Computed values

When TaNbP2O10 in P4mm is calculated with B3LYP (remark: doubtful: it includes the strain energy of another functional's geometry), the energy relative to the composition-weighted average of NbPO5 and TaPO5 in their P4/nmm forms is 1.348 meV per atom.